Q: What does PET-OMAD-S+D3(BJ) (machine-learned potential) give for Al₂Ga₂In₃P₇ (space group R3m, No. 160)?
A: The elastic stiffness coefficient c44 is 29.74 GPa, the Poisson's ratio (Voigt–Reuss–Hill average) is 0.304, the empirical Vickers hardness estimate is 5.280 GPa, the polycrystalline longitudinal sound velocity is 5.500 km/s, the shear sound speed (polycrystalline) is 2.918 km/s and the Debye temperature from elastic wave velocities is 347.6 K.

Q: What does rVV10 give for Ti2S3Te (space group P3m1)?
A: The formation energy per atom is -1.25 eV/atom.